DFT results

compound & symmetry & case & method & remark & result \\
\hline
4H-SiC & - & H–P defect pair (H$_{\mathrm{i}}$–P$_{\mathrm{C}}$), 4H phase, q = 0, C lattice site with 4 C–Si distances of 1.89 Å & r2SCAN & such values missed their lab check & initial-state ΔE$_B$(C 1s) w.r.t. perfect crystal (avg. of 2 atoms at r = 1.9 Å from defect center, lower-valued of 2 site types at this r) -0.33 eV; C 1s BE shift vs. defect-free bulk in the initial-state approximation (single atom 1.9 Å from the defect centre, higher-valued of 2 environments at this distance) -0.10 eV; initial-state ΔE$_B$(C 1s), defective minus perfect crystal, for a single atom 3.6 Å from the defect centre (lower signed value of 2 site types there) -0.29 eV; C 1s BE(defective) − BE(pristine), initial state only, 2-atom mean for the higher-valued of 2 kinds of site at 3.6 Å from the defect centre -0.08 eV; C 1s binding-energy shift from the defect-free crystal in the initial-state approximation (average of 2 atoms 4.7 Å from the defect center) -0.23 eV; C 1s E$_B$(defective) − E$_B$(pristine) in the initial-state picture for an atom 4.9 Å from the defect centre 0.15 eV \\
C & Fd-3m & Ga on C's site, charge -1 & r2SCAN & such values missed their lab check & C 1s binding-energy shift from the defect-free crystal in the initial-state approximation (average of 4 atoms 1.8 Å from the defect center) -2.77 eV; C 1s binding-energy shift from the defect-free crystal in the initial-state approximation (average of 11 atoms 2.6 Å from the defect center) -0.86 eV \\